Calculated properties

According to PBEsol, the (10-10) surface of TaN (P63/mmc) (7.7 Å film) has a γ$_{surf}$ of 2.49 J m⁻².
At the RPBE level, Ga$_{2}$AlN$_{3}$ (11-20) (P3m1) (slab thickness = 4.8 Å) (remark: doubtful: it includes the strain energy of another functional's geometry) shows a γ$_{surf}$ of 1.75 J m⁻².
At the PBEsol level, the (010) surface of MgZn3O4 (Cm) (8.1 Å film) shows a γ$_{surf}$ of 1.15 J m⁻².
According to PBEsol, Fe$_{2}$RhCo (110) (P4/mmm) (slab thickness = 6.1 Å) has a γ$_{surf}$ of 2.41 J m⁻².
At the TPSS level, the (001) surface of KF (Fm-3m) (5.4 Å film) (remark: doubtful: it includes the strain energy of another functional's geometry) shows a γ$_{surf}$ of 0.15 J m⁻².
According to MACE-MPA-0 (machine-learned potential), TaNbCN (11-20) (R3m) (slab thickness = 4.7 Å) has a γ$_{surf}$ of 2.51 J m⁻².
At the PBE level, the (11-20) surface of GaBSb2 (P3m1) (7.9 Å film) (remark: doubtful: it includes the strain energy of another functional's geometry) shows a γ$_{surf}$ of 0.28 J m⁻².
At the PET-OMat-S (machine-learned potential) level, the (11-20) surface of AgCuBr2 (R3m) (6.3 Å film) shows a γ$_{surf}$ of 0.00 J m⁻².
At the PET-OMat-S (machine-learned potential) level, CoNiB$_{2}$ (010) (Amm2) (slab thickness = 5.8 Å) shows a γ$_{surf}$ of 2.73 J m⁻².
According to r2SCAN+SOC, HfTi$_{2}$N$_{3}$ (10-10) (P-3m1) (slab thickness = 5.3 Å) (remark: doubtful: it includes the strain energy of another functional's geometry) has a γ$_{surf}$ of 2.80 J m⁻².
At the r2SCAN+D3(BJ)-ATM level, Nb$_{2}$Se$_{3}$ (010) (P2$_{1}$/m) (slab thickness = 3.4 Å) shows a γ$_{surf}$ of 0.81 J m⁻².
At the SevenNet-l3i5+D3(BJ) (machine-learned potential) level, In$_{2}$AlAs$_{2}$Sb (100) (Imm2) (slab thickness = 6.4 Å) shows a γ$_{surf}$ of 0.64 J m⁻².
According to PBE, FeSb (11-20) (P6$_{3}$/mmc) (slab thickness = 6.0 Å) has a γ$_{surf}$ of 1.21 J m⁻².
According to PBEsol, the (110) surface of B2 PtAl (Pm-3m) (8.7 Å film) has a γ$_{surf}$ of 1.16 J m⁻².
According to SevenNet-0 (machine-learned potential), w-InN (10-10) (slab thickness = 12.3 Å) has a γ$_{surf}$ of 1.11 J m⁻².
According to PBEsol, NiZnAl$_{4}$ (100) (I422) (slab thickness = 6.0 Å) has a γ$_{surf}$ of 1.24 J m⁻².
At the optB88-vdW level, fcc Ir (110) (Fm-3m) (slab thickness = 8.1 Å) (remark: doubtful: it includes the strain energy of another functional's geometry) shows a γ$_{surf}$ of 3.15 J m⁻².
At the PBEsol level, LaMnAs (100) (P4/nmm) (slab thickness = 4.0 Å) shows a γ$_{surf}$ of 1.18 J m⁻².
At the PBE+D3(BJ) level, L12 AuCu$_{3}$ (111) (Pm-3m) (slab thickness = 6.6 Å) (remark: doubtful: it includes the strain energy of another functional's geometry) shows a γ$_{surf}$ of 1.87 J m⁻².
According to revPBE, TiPtSi (110) (F-43m) (slab thickness = 10.4 Å) (remark: doubtful: it includes the strain energy of another functional's geometry) has a γ$_{surf}$ of 1.94 J m⁻².
According to optB88-vdW, MnP-type CrP (100) (slab thickness = 5.3 Å) (remark: doubtful: it includes the strain energy of another functional's geometry) has a γ$_{surf}$ of 2.74 J m⁻².
At the PET-MAD-S 1.6 (machine-learned potential) level, SrGaAl$_{2}$Si (11-20) (P-3m1) (slab thickness = 6.3 Å) shows a γ$_{surf}$ of 0.86 J m⁻².
According to r2SCAN+rVV10, Fe$_{2}$PtPd (100) (I4/mmm) (slab thickness = 5.7 Å) (remark: doubtful: it includes the strain energy of another functional's geometry) has a γ$_{surf}$ of 2.41 J m⁻².
At the LDA level, WMo$_{2}$C$_{3}$ (11-20) (P-6m2) (slab thickness = 7.2 Å) shows a γ$_{surf}$ of 4.07 J m⁻².
According to PET-OMAD-S (machine-learned potential), the (0001) surface of β-Si3N4 (P63/m) (7.3 Å film) has a γ$_{surf}$ of 2.83 J m⁻². Experimentally, Si3N4 (phase not stated) has a mean surface energy of 1.8 J/m² (clean powder surface).
According to r2SCAN, W$_{2}$AlN (10-10) (P6$_{3}$/mmc) (slab thickness = 4.9 Å) (remark: doubtful: it includes the strain energy of another functional's geometry) has a γ$_{surf}$ of 2.16 J m⁻².
According to PBEsol, V$_{2}$N$_{3}$ (10-10) (P-3m1) (slab thickness = 7.2 Å) has a γ$_{surf}$ of 2.36 J m⁻².
According to PBE+D3(BJ), β-Sn$_{3}$N$_{4}$ (0001) (slab thickness = 8.6 Å) (remark: doubtful: it includes the strain energy of another functional's geometry) has a γ$_{surf}$ of 1.76 J m⁻².
According to PBEsol, ZrNi$_{4}$As$_{2}$ (001) (P4$_{2}$/mnm) (slab thickness = 7.4 Å) has a γ$_{surf}$ of 1.87 J m⁻².
According to AM05, In$_{4}$GaPAs$_{4}$ (100) (I-4m2) (slab thickness = 8.4 Å) has a γ$_{surf}$ of 0.54 J m⁻².
At the MS2 level, IrPtSi$_{2}$ (100) (Pmn2$_{1}$) (slab thickness = 7.1 Å) (remark: doubtful: it includes the strain energy of another functional's geometry) shows a γ$_{surf}$ of 2.25 J m⁻².
At the PBE level, the (11-20) surface of PtTe2 (P-3m1) (4.1 Å film) (remark: doubtful: it includes the strain energy of another functional's geometry) shows a γ$_{surf}$ of 0.63 J m⁻².